Simulation summary

When the (20-1) hollandite-type KAlTi<sub>3</sub>O<sub>8</sub> surface (#8) is calculated with r²SCAN, the surface energy γ is 0.63 J/m2.